First-principles data

We ran HSE06 on GeO$_2$/Ge(001) interface with a nearby oxygen vacancy (0.6 Å into the amorphous GeO2 from interface 1, total charge 0, reaction: among the atoms of Ge-Ge + NH3, a step that breaks N-H and forms Ge-H) (remark: one path at one site in one model; a more direct path may be much lower; an end point may not be fully relaxed; not checked against measurements) and found that its energy of the transition state with respect to the neutral site plus free NH$_3$ is 0.06 eV.